Within r2SCAN shifted to the HSE06 gap, AgZnPO4 (space group P21/c) is found to have a direct absorption onset at α = 1 μm⁻¹ of 4.49 eV, a theoretical energy difference ΔE (absorption onset minus band gap) of 0.90 eV, a direct absorption onset at α = 10 μm⁻¹ of 5.96 eV, an optical absorption coefficient for vertical transitions at a wavelength of 589 nm of 0.00 per μm and a theoretical maximum power conversion efficiency of a 0.5 μm thick solar cell from direct absorption of 0.0 %.